DFT results

r²SCAN+rVV10 gives an O atom (bonded to C and Ti) of intact adsorbed Ti(OMe)4 on hydroxylated monoclinic HfO2(-111), with 2.3 terminal OH and 2.3 bridging OH per nm² (coverage 0.76 per nm²) (remark: a bond of the surface opens) a bonded O–C distance of 1.39 Å, a bonded O–Ti distance of 1.79 Å and a vertical offset Δz from the highest non-H atom of the pre-adsorption surface of 2.4 Å.
PBEsol ΔSCF on r²SCAN+rVV10 geometries predicts that an O atom (bonded to Mo, and to Zn of the surface; one of 2 alike) of intact adsorbed MoO2Cl2 on ZnO(10-10) (wurtzite), fluorinated, 11.9 F per square nanometre (coverage 0.75 per nm²) (remark: not checked against measurements; the surface is metastable, as it has a lower form; partly dissociated, with a bond stretched by over 18%; at best metastable, as a reacted form is lower; a bond of the surface opens) has a ΔBE(O 1s) vs. O bonded to Mo in MoO₂Cl₂(g) of -1.00 eV.